With RPBE//rev-vdW-DF2, we obtain for H abstraction from adsorbed BHOC(CH₃)(CHC(CH₃)(O)), giving BOC(CH₃)(CHC(CH₃)(O))* + H*, on Cu(111) (remark: not checked against measurements) a ΔE_r (each adsorbed species calculated separately) of -0.29 eV.
Calculations on a surface As atom (bonded to 3 Ga, and to In of the adsorbate; 0.2 Å below the adsorbate-free surface's top heavy atom) beside reacted InMe3 (split into C2H6In (on As) and CH3 (on Ga)) on bare, unpassivated (110) GaAs (at a coverage of 0.74/nm²) with PBEsol ΔSCF on r²SCAN+rVV10 geometries (remark: its lab check passed, but had no case like this; other products may be lower) yield an As 3d5/2 binding energy shift relative to the substrate peak of 0.09 eV.
With DFT (PBEsol), we obtain for monoclinic (P21/c) ZrO2 with Mg on 3.12% of the cation sites and Mo on 3.12% of the cation sites (stress-free, one quasi-random Zr30MgMoO64 cell) an orientationally averaged static dielectric constant, clamped cell of 21.4, a minimum principal static dielectric constant (clamped, constant strain) of 17.3, an ε_2^S (static, ε_1^S ≤ ε_2^S ≤ ε_3^S, principal values) of 22.3 and a largest eigenvalue of the static dielectric tensor at fixed strain of 24.5.
With B2GP-PLYP-D3(BJ)//ωB97X-D3(BJ), we obtain for gaseous ZrCpMe (name: (cyclopentadienyl)(methyl)zirconium) (remark: not checked against measurements; a ground state's spin is unsure) an electron affinity E(optimized neutral) − E(optimized anion) of 0.41 eV and a VDE (anion) of 0.42 eV.